First-principles data

When a Si atom occupying a Ge lattice site adjacent to a Ge vacancy (Si_Ge–V_Ge) in rutile GeO2 (-4 charge state, slightly distorted from Cs to C1 symmetry) is calculated with r²SCAN, the minimum Si-O bond distance at the defect site is 1.655 Å and the total spin magnetic moment is 0 μ_B.
We ran PBEsol at r2SCAN's lattice on a native Si interstitial (Si_i) in α-quartz SiO2 (C1 geometry, q = +2) (remark: further local modes may be missing) and found that its minimum Si-O bond distance at the defect site is 1.632 Å.
When a surface Si atom (bonded to O and 2 Si, and to F of the adsorbate; 1.3 Å below the adsorbate-free surface's top heavy atom) beside reacted NF3 (split into N (on Si) and 3 × F (on Si)) on Si(100)-(2×1) slab with one OH at the same end of every dimer in a row and one H at the opposite end (surface coverage 0.85 nm⁻²) is calculated with r2SCAN+rVV10 (remark: other products may be lower), the bond length d(Si-O) is 1.62 Å, the shortest Si-Si bond distance is 2.36 Å, the Si-Si bond length (max) is 2.39 Å and the surface–adsorbate Si–F bond length is 1.80 Å.
We ran r2SCAN+rVV10 on a Si atom (in C3H9OSi; bonded to O and 3 C) of reacted SiMe3(OMe) (split into C3H9OSi (on Al and Ru) and CH3 (on Al and Ru)) on clean RuAl(110) surface (surface coverage 1.00 nm⁻²) (remark: other products may be lower) and found that its bond length d(Si-O) is 1.70 Å, its bond length d(Si-C) is 1.86 Å and its z coordinate relative to the highest non-hydrogen atom of the slab without adsorbate is 3.0 Å.